First-principles data

crystal	symmetry	system	functional	remark	result
freestanding (-111)-oriented monoclinic HfO2 (P21/c) thin film with a thickness of 6 cation layers	-	with 2 H2O taken up on each face per 44 Å² cell	one-shot HSE06 on r2SCAN+rVV10 orbitals and geometries	not checked against measurements; sensitive to the arrangement of H	ionisation energy change ΔIE from the bare film (bulk band-edge reference, two-face average) -0.78 eV
(2×1)-reconstructed Si0.5Ge0.5(100) with each dimer atom capped by a single H	-	Ti atom (in C9H21O3Ti; bonded to 3 O, and to Si of the surface) of the adsorbed product of the step Si-H* + Ti(OiPr)4 → Si-Ti(OiPr)3* + iPrOH, coverage 0.82 per nm²	r2SCAN on r2SCAN+rVV10 geometries	one random arrangement of the alloy; the product may have lower forms	Bader atomic charge q(Ti) in the electronic ground state 2.02 e
amorphous GaZnO_x (Ga/Zn = 1/2)	-	Ga atom (bonded to 4 O; 3.67 Å from the defect) at an O vacancy (charge +2; the missing O was bonded to 3 Zn; nearest metals Zn at 1.8 Å, Zn at 1.9 Å, Ga at 3.0 Å, Ga at 3.1 Å and Ga at 3.2 Å)	r²SCAN	such values missed their lab check; a learned potential made the glass; includes a lasting rearrangement of the glass; the sign means little, as η is near 1	⁷¹Ga quadrupole coupling constant (C_Q) -20.1 MHz; electric-field-gradient (EFG) asymmetry η 0.98
amorphous GaZnO_x (Ga/Zn = 2/1)	-	Ga atom (neighbours O at 1.83, 1.88 and 1.90 Å; nearest metal Ga at 2.72 Å; 1.77 Å from the defect) with the most spin in its sphere at an O vacancy holding one H (charge 0; as H on metal; the missing O was bonded to 2 Ga and 2 Zn; nearest metals Ga at 1.8 Å, Ga at 2.0 Å, Zn at 2.1 Å, Zn at 2.7 Å and Zn at 2.8 Å)	r²SCAN	not checked against measurements; a learned potential made the glass; this method's Ga and In couplings were 30 to 70% too small in two measured radicals; the isotropic part lacks core polarization; this form is never the stable one in HSE06	isotropic ⁶⁹Ga hyperfine interaction A_iso 2965 MHz; ⁶⁹Ga principal HFCC (smallest in magnitude) 2890 MHz; intermediate-magnitude principal value of the ⁶⁹Ga hyperfine tensor 2891 MHz; principal value of A(⁶⁹Ga) with the largest magnitude 3114 MHz
Re	P63/mmc	free-standing 0.42 nm thick (10-11) film, 4 atomic layers, both faces Re-terminated and cut 0.35 Å above the next layer, 300 K, current along [11-2-3]	r²SCAN	not checked against measurements	ballistic conductance normalised to width 4.57 G₀/nm; ballistic conductance per unit cross-sectional area 0.841 ×10¹⁵ S/m²; ballistic conductance per unit area relative to bulk 0.603; σ/σ_bulk in the constant relaxation time approximation with τ = τ_bulk 0.271
In2O3 (space group Ia-3) with 6.25% of the In atoms replaced by Bi (1.9×10²¹ cm⁻³)	-	periodic array of neutral dopants, site beside 6 O, at the undoped r2SCAN lattice, a competing form, moved to the site beside 6 O, site symmetry 2	r²SCAN	not checked against measurements	energy relative to the favoured configuration with site symmetry -3 0.01 eV; mean nearest-neighbour distance of bismuth 2.316 Å; shortest bond length around Bi 2.255 Å; max. Bi NN distance 2.363 Å; deviation of the bismuth position from the ideal site 0.02 Å
hydroxylated (0001) slab of wurtzite ZnO (bridging OH: 5.6 nm⁻²)	-	surface O atom (bonded to H and 2 Zn; donating an H bond to O; 0.2 Å above the adsorbate-free surface's top heavy atom) beside the adsorbed product of the step O-ZnEt* + H2O2 → O-Zn(OEt)* + H2O (earlier: ZnEt2 binds at O-H and loses Et as C2H6), coverage 0.92 per nm²	PBEsol ΔSCF on r2SCAN+rVV10 geometries	its lab check passed, but had no case like this; the slab has an unscreened polarization field; the slab's own field lowers the top's lines by roughly 0.2 eV against the substrate's; the product may have lower forms	E_B(O 1s) (adsorbate-free surface E_vac = 0, calibrated to one experimental line) 533.47 eV; O 1s CLS relative to the substrate component -0.05 eV
solid Ti(C5H4tBu)(C5H7N2)Cl2 (C5H7N2 has SMILES Cc1cc(C)[n-]n1)	-	molecular crystal, space group P-1, 2 formula units per primitive cell	rev-vdW-DF2	this method missed its lab check on differences between like compounds; melting and decomposition are ignored; this method overstates metal-organics' vapor pressures, on average over tenfold; this functional's sublimation energies depend on the pseudopotentials	log10 vapour pressure (Pa) at 25 °C -4.1; log10 vapour pressure (Pa) at 100 °C 0.3; log10 vapour pressure (Pa) at 150 °C 2.3; log10 vapour pressure (Pa) at 200 °C 3.9; equilibrium sublimation temperature at p = 1 Torr 418 K
the reaction CH3CH2I* → CH2CH2I* + H* on Mo(110) precovered with 2.3 acac per nm²	-	1.75 nm² cell, acac: acetylacetonate	rev-vdW-DF2	this method missed its lab check on clean surfaces' barriers; the layer has a lower arrangement that the search missed; the path may rise further; any barrier to entering the layer is left out; only an estimate, as no saddle converged; a reactant or product has no intact minimum; further bonds break past the saddle	energy of the activated complex relative to the reactant in the gas phase -0.68 eV
aqueous protolytic equilibrium [Sc(NO3)(H2O)5]²⁺ ⇄ [Sc(NO3)(OH)(H2O)4]⁺ + H⁺	-	ligand, in any protonation state: nitrate	ωB97M-V/SMD//B3LYP-D4 with 12 explicit outer waters plus a DLPNO-CCSD(T) correction found without them	the same calculation in ωB97M-V/SMD missed its lab check; the method's mean absolute error on like measurements is 1.9 log units; a species may have a lower form	ionisation constant pKa at 25 °C 6.2
Ag₁ on 1.5% biaxially strained (tensile) monolayer MoS2	-	-	transition-state theory on PBEsol with r2SCAN+rVV10's prefactor	the same calculation in r2SCAN+rVV10 missed its lab check on barriers; only a scale, as the barrier is under 3 kT	hopping rate per path in the easiest direction at 100 °C 7.9e+10 s⁻¹; hopping rate per path in the easiest direction at 250 °C 1.6e+11 s⁻¹; hopping rate per path in the easiest direction at 400 °C 2.3e+11 s⁻¹
bixbyite In2O3	Ia-3	Y atom occupying an In lattice site, on the In site with 6 O neighbours at a mean 2.19 Å, net spin 1 μB at charge +1 and 0 μB at charge 0	HISS	the host also self-traps holes; such values missed their lab check	E_opt (vertical), hole photoionization to the valence band from charge +1 2.02 eV